Simulation summary

compound; symmetry; system; experiment; method; result
L10 NiFe; P4/mmm; -; "Fe0.5Ni0.5 (alloy, Fm-3m): ordered moment = 2.54 μB (single crystal, for Fe, 300 K, disordered, neutron scattering); NiFe (L1_0, P4/mmm): magnetic anisotropy constant = 1.3 MJ/m³ (uniaxial Ku, partially ordered, order parameter 0.4)"; DFT (LDA); "electronic density of states near the Fermi level (within about 0.2 eV) 0.774 states/eV per atom; ⟨vF⟩ 3.843 10⁵ m/s; spin polarization near EF -1.21 %; highest spin moment of any atom 2.279 μB; magneto-crystalline anisotropy energy per atom (positive values indicate an easy axis) 0.069 meV atom⁻¹; uniaxial magnetocrystalline anisotropy constant Ku (positive for easy axis) 1.074 MJ/m³"
Zr2AgNi3In2; P-4m2; -1.5% uniaxial strain along [001]; -; hybrid DFT (HSE06); "electronic density of states near the Fermi level (within about 0.2 eV) 0.462 states/eV per atom; ΔE vs. the undeformed cell 1.007 meV atom⁻¹; σ (uniaxial, tension positive) -1.238 GPa"
Y2CoNi4Si3; P-4m2; +1% uniaxial strain along [100]; -; DFT-PBEsol; "electronic density of states near the Fermi level (within about 0.2 eV) 0.824 states/eV per atom; spin polarization near EF -20.78 %; highest spin moment of any atom 1.513 μB; ΔE vs. the undeformed cell 0.659 meV atom⁻¹; σ (uniaxial, tension positive) 1.619 GPa"
tetragonal Au4CoRu4; I4/mmm; (100) in-plane biaxial strain of -1.2%; -; HISS; "electronic density of states near the Fermi level (within about 0.2 eV) 0.444 states/eV per atom; spin polarization near EF -33.13 %; highest spin moment of any atom 2.547 μB"
Pb2SiC; R3m; at 1.5 GPa; -; DFT (LDA); electronic density of states near the Fermi level (within about 0.2 eV) 0.301 states/eV per atom
tetragonal Al3Cd4CuBa2; P-4m2; -; -; LAK; electronic density of states near the Fermi level (within about 0.2 eV) 0.409 states/eV per atom
hexagonal FeB; P-6m2; ε_[1-100] = +0.75%, uniaxial; -; DFT (r2SCAN); "electronic density of states near the Fermi level (within about 0.2 eV) 0.409 states/eV per atom; ⟨vF⟩ 3.897 10⁵ m/s; ΔE vs. the undeformed cell 0.563 meV atom⁻¹; σ (uniaxial, tension positive) 2.978 GPa"
monoclinic Mo6NiTa2; C2/m; -; -; DFT (r2SCAN); electronic density of states near the Fermi level (within about 0.2 eV) 0.834 states/eV per atom
orthorhombic ZnAuAgPd2; Cmcm; -; -; vdW-DF-C09; electronic density of states near the Fermi level (within about 0.2 eV) 0.280 states/eV per atom
VMnGa; I4mm; -; -; hybrid DFT (HSE06); "electronic density of states near the Fermi level (within about 0.2 eV) 0.585 states/eV per atom; ⟨vF⟩ 4.041 10⁵ m/s"
monoclinic WHfSe4; P2/m; +2.25% (001) biaxial strain, out-of-plane dimension fixed; -; rVV10; "electronic density of states near the Fermi level (within about 0.2 eV) 0.627 states/eV per atom; ΔE vs. the undeformed cell 9.675 meV atom⁻¹; mean in-plane normal stress in the tension-positive convention 2.802 GPa"
PdGe3P4; I-42m; -; -; DFT (r2SCAN); electronic density of states near the Fermi level (within about 0.2 eV) 0.032 states/eV per atom